Q: What does r²SCAN+rVV10 give for tetragonal GaAg2Au2 (space group P4/mbm, no. 127)?
A: The density of states within about 0.2 eV of the Fermi level is 0.302 states/eV per atom.

Q: What does vdW-DF-cx give for monoclinic VF4 (space group P21/c, no. 14) (spins alternating (001) planes)?
A: The theoretical smallest direct gap is 0.765 eV.

Task: estimate the MACE-MPA-0 (machine-learned potential) result for orthorhombic CuLa2N3 (space group Immm, no. 71) (-1.2% biaxial strain in the (100) plane).
Answer: volume 14.9 Å³/atom

Q: What does HSE06 give for Ca3Nb2TiO9 (space group P-3m1)?
A: The theoretical band gap is 0.00 eV.

Q: What does r²SCAN give for orthorhombic Ba4SbTe2I (space group Cmme, no. 67)?
A: The energy relative to the I4/mmm order is 15.42 meV/atom.

Task: estimate the HSE06 result for monoclinic InB3N4 (space group Cm, no. 8).
Answer: theoretical smallest direct gap 1.441 eV

Task: estimate the rev-vdW-DF2+SOC result for tetragonal InCu2U2 (space group P4/mbm, no. 127) (remark: not the ground state).
Answer: net magnetic moment 1.02 μB/atom

Q: What does PBEsol+SOC give for tetragonal Ru2YGeSi (space group I4mm, no. 107)?
A: The theoretical band gap is 0.00 eV.